Calculations on NaLiTa2O6 in R3 (-4.5% uniaxial strain along [11-20], other dimensions held) with DFT (PBE) yield a computed energy band gap of 3.38 eV.